Simulation summary

* mercury zinc telluride (Hg2Zn5Te7) (R3m, no. 160), neutral Te vacancy (site 1 of 7), 42-atom supercell, elemental reference states: r2SCAN+D3(BJ)-ATM (remark: doubtful: it includes the strain energy of another functional's geometry) energy of formation 2.1 eV
* TiTaNbCo9 intermetallic (P4mm, no. 99), neutral Co vacancy (next to 8 Co and 4 Nb), 48-atom supercell, elemental reference states: PBEsol energy of formation 2.1 eV
* La2Pt3AuAl4 intermetallic (P-4m2, no. 115), neutral La self-interstitial, 40-atom supercell, elemental reference states: LDA (remark: doubtful: it includes the strain energy of another functional's geometry) energy of formation 0.8 eV
* ytterbium aluminum germanide (YbAl2Ge2) (P-3m1, no. 164), neutral Yb vacancy, 30-atom supercell, elemental reference states: PET-OMat-S (machine-learned potential) (remark: doubtful: it relaxed to a cell whose proportions differ from the given one's by over 8%) energy of formation 1.9 eV
* Y6RuI10 (P-1), neutral O interstitial, 34-atom cell, from the pure elements: LDA (remark: doubtful: it includes the strain energy of another functional's geometry) energy of formation -5.5 eV
* In3GaAl4N8 (P-4), neutral Ga-on-In antisite (site 2 of 2), 32-atom cell, from the pure elements: r2SCAN energy of formation -1.0 eV
* BaSe2O5 (C2/c, no. 15), neutral Cu at an interstitial site, 32-atom supercell, elemental reference states: HSE06+D3(BJ) (remark: doubtful: it includes the strain energy of another functional's geometry) energy of formation 1.5 eV
* strontium yttrium rhodium antimonide (Sr2YRh4Sb3) (P-4m2, no. 115), neutral Sr self-interstitial, 30-atom supercell, elemental reference states: r2SCAN energy of formation 3.2 eV
* ordered Mg0.5Cd1.5SnO3 (Pm, no. 6), neutral Sn vacancy (site 1 of 2), 24-atom supercell, elemental reference states: rVV10 (remark: doubtful: it relaxed to a cell whose proportions differ from the given one's by over 8%) energy of formation 3.3 eV
* C14 Laves phase Na2Ba (P6_3/mmc, no. 194), neutral N at an interstitial site, Ba-rich limit, 36-atom supercell: r2SCAN+SOC (remark: doubtful: it includes the strain energy of another functional's geometry) energy of formation -0.4 eV
* TaW3Se6Te2 (P-6m2, no. 187), neutral W vacancy (next to 6 Se), 36-atom supercell, elemental reference states: LDA (remark: doubtful: it includes the strain energy of another functional's geometry) energy of formation 4.6 eV
* titanium platinum selenide (Ti3PtSe6) (R-3, no. 148), neutral Pt antisite on the Ti site (site 2 of 2), 30-atom supercell, elemental reference states: r2SCAN energy of formation 3.4 eV